DFT results

With r2SCAN (on a learned potential's structures, which DFT didn't relax again where its forces were small, with any size correction from that potential's own relaxations), we obtain for Cd2SCl2 (I-42d) (ion: Cl, by: vacancy, directions: 3) a migration barrier for Cl by vacancies in all three directions of 0.42 eV.